Q: What does PET-OMat-S (machine-learned potential) give for Al₃BP₄ (P6₃mc)?
A: The energy of mixing from BP and AlP in the P63mc structure is 122.0 meV/atom.